Simulation summary

When Cs4KH5 (R-3m) is calculated with LDA (remark: doubtful), the electron effective mass is 0.40 m₀.
When monoclinic As₄Se₃SBr₄ (No. 8) is calculated with BEEF-vdW (remark: doubtful), the electron effective mass is 0.33 m₀.
We ran HSE06+D3(BJ) on a sheet of InGaSe3 (Cmc21) (1 layer) and found that its electron effective mass is 0.26 m₀.
We ran PBEsol on TiSi2O6 (Cc) and found that its electron effective mass is 5.71 m₀.
When trigonal ordered Cs₀.₅K₀.₅CdP (No. 164) is calculated with TPSS, the electron effective mass is 0.05 m₀.
When a 2D slab of monoclinic GaAlSe₃ (No. 12) (1 monolayer) is calculated with GAM (remark: doubtful), the electron effective mass is 0.25 m₀.
We ran MS0 on monoclinic MgGe₂I₆ (No. 12) and found that its electron effective mass is 0.50 m₀.
When a 2D slab of orthorhombic YSI (No. 59) (1 monolayer) is calculated with HISS (remark: doubtful), the electron effective mass is 0.53 m₀.
When cubic NH₄At (No. 215) is calculated with SG4, the electron effective mass is 0.22 m₀.
When monoclinic ordered InSe₀.₇₅S₀.₂₅ (No. 10) is calculated with r2SCAN+D3(BJ), the electron effective mass is 0.13 m₀.
We ran HSE06 on rhombohedral BaSb₂B₂O₇ (No. 155) and found that its electron effective mass is 0.63 m₀.
When a 2D slab of rhombohedral SbSeCl (No. 166) (1 monolayer) is calculated with TASK, the electron effective mass is 0.23 m₀.
We ran HSE06+D3(BJ) on a 2D slab of monoclinic Hf₃PtS₈ (No. 10) (2 ML) and found that its electron effective mass is 0.53 m₀.
When monoclinic Al₃GaC₃ (No. 6) is calculated with PBEsol (remark: doubtful: it relaxed to a cell whose proportions differ from the given one's by over 8%), the electron effective mass is 0.32 m₀.
When a sheet of NaTaBr6 (C2/m) (1 layer) is calculated with vdW-DF-cx (remark: doubtful), the electron effective mass is 1.65 m₀.
When SrSbO3 (R3) is calculated with EV93, the electron effective mass is 1.21 m₀.
When rhombohedral ordered PbS₀.₅Se₀.₂₅Te₀.₂₅ (No. 166) is calculated with SOGGA, the electron effective mass is 0.13 m₀.
When trigonal BaBi₂O₆ (No. 162) is calculated with r2SCAN, the electron effective mass is 0.46 m₀.
We ran r2SCAN on orthorhombic BaAg₂HfSe₄ (No. 23) and found that its electron effective mass is 0.63 m₀.
When monoclinic Hf₂Ti₂SnS₁₀ (No. 12) is calculated with HSE12s (remark: doubtful), the electron effective mass is 0.65 m₀.
When orthorhombic InGaS₃ (No. 36) is calculated with rev-vdW-DF2, the electron effective mass is 0.19 m₀.
When orthorhombic Al₁₁InP₂Sb₁₀ (No. 38) is calculated with BEEF-vdW, the electron effective mass is 0.17 m₀.
When Na3AgAu2C6 (C2/m) is calculated with PBEsol, the electron effective mass is 0.28 m₀.
We ran r2SCAN on AcLaTl2Te3Se (Pm) and found that its electron effective mass is 0.78 m₀.